Simulation summary

AgI3 in R-3m, at a pressure of 4.5 GPa | vdW-DF2 | volume 36.9 Å³/atom
HoPo in I4/mmm, (001) plane strained biaxially by +3% | PBEsol (remark: doubtful: the cells may be in different spin or electronic states, so their differences needn't come from the stated change) | density of states within about 0.4 eV of the Fermi level 2.676 states/eV per atom | largest spin moment on one atom 3.315 μB | energy relative to the unstrained cell 30.24 meV/atom
ZnAl2SnO6 in R3, ordered, space group R3, 77% unlike pairs | WC | calculated band gap 2.94 eV
Nb4W in I4/m | r2SCAN | calculated band gap 0.00 eV
ordered Mg0.125Zn0.875O in Cm, (100) plane strained biaxially by -1.6% | r2SCAN | volume 11.7 Å³/atom
Nb2MoNi in P4/mmm | TPSS (remark: doubtful) | mean Fermi velocity 3.140 10⁵ m/s
NbW2MoS8 in P3m1 | r2SCAN+rVV10 | elastic constant C33 51.22 GPa | elastic constant C44 13.62 GPa | Poisson's ratio (Hill average) 0.234
Co5PtPdNi3 in Amm2 | WC | density of states within about 0.2 eV of the Fermi level 1.082 states/eV per atom | spin polarisation near the Fermi level -72.55 % | largest spin moment on one atom 1.764 μB
WS2, sheet, +0.5% biaxial strain in its plane | PBEsol (remark: without LO-TO splitting) | highest zone-center phonon frequency 436 cm-1
Sr6AsP2At3 in C2/m, uniaxial [100] strain of -1% | r2SCAN | longest distance from P to its first shell of neighbours 3.045 Å | mean transverse strain 0.253 %
Ru7Ni in Fm-3m | SevenNet-0 (machine-learned potential) | lowest optical phonon at the zone centre (negative if imaginary) -101.9 cm⁻¹
Al2B6N5P3 in P3m1, +2% uniaxial strain along [1-100] | r2SCAN | median energy of the optical transitions 7.560 eV | energy relative to the unstrained cell 2.880 meV/atom | uniaxial stress, positive in tension 2.722 GPa
Lu3Cu3SeS5 in P31m | DSH | calculated band gap 2.94 eV
FeRhPt4 in Amm2 | r2SCAN | net magnetic moment 1.03 μB/atom
Cu3ZnAl2 in Imma, (001) plane strained biaxially by -1.2% | MACE-MPA-0 (machine-learned potential) | energy relative to the unstrained cell 2.585 meV/atom | mean in-plane stress, positive in tension -2.717 GPa
C6H4BBrO2 in C2/c, -0.75% biaxial strain in the (001) plane | HSE06+D3 | calculated smallest direct gap 4.848 eV
Li4Ba2SrCaP4 in C2/m, -0.75% uniaxial strain along [100] | r2SCAN | volume 22.9 Å³/atom
Pd2CuGa in P4/mmm, -1.6% biaxial strain in the (001) plane | PBEsol | lowest optical phonon at the zone centre (negative if imaginary) 120.3 cm⁻¹
Ni7Cu3 in C2/m | LDA | density of states within about 0.2 eV of the Fermi level 1.296 states/eV per atom | spin polarisation near the Fermi level -55.98 % | largest spin moment on one atom 0.444 μB
Hf2CuAs4 in P-4m2 | PET-MAD-S 1.6 (machine-learned potential) | lowest optical phonon at the zone centre (negative if imaginary) 55.38 cm⁻¹
Mn2IrCo2PdGa2 in P-4m2, (001) plane strained biaxially by -1.2% | BEEF-vdW | net magnetic moment 1.14 μB/atom
In2Ga3As3Sb2 in R3m | r2SCAN | formation energy -0.29 eV/atom
ordered Ag4Al1.5Ga1.5 in Pm, ordered, space group Pm, 29% unlike pairs | r2SCAN+D4+SOC (remark: doubtful: it includes the strain energy of another functional's geometry) | formation energy 0.00 eV/atom
SrHfSn2O6 in F-43m | LDA | calculated band gap 2.84 eV
La4In5Te13 in Pbam | PBEsol | elastic Debye temperature 177.2 K
kesterite Cu2ZnSnSe4, (110) plane strained biaxially by +1.5% | PBEsol | energy relative to the unstrained cell 3.413 meV/atom | mean in-plane stress, positive in tension 1.657 GPa
ordered Mg0.375Cd0.625S in R3m | MACE-MPA-0 (machine-learned potential) | volume 25.1 Å³/atom
Na4C4P3N in Amm2 | HSE06 | energy relative to the Fmm2 order -1.952 meV/atom
Li8SnSiO8 in Amm2 | HSE06 | volume 9.7 Å³/atom
Zn5Mn2Sb in I4mm | r2SCAN+rVV10 (remark: not the ground state) | net magnetic moment 0.00 μB/atom
Zr5In2Pb in I4/mmm | r2SCAN | density of states within about 0.2 eV of the Fermi level 0.814 states/eV per atom
TaTiW2 in P42/mmc | HSE06 | density of states within about 0.4 eV of the Fermi level 0.952 states/eV per atom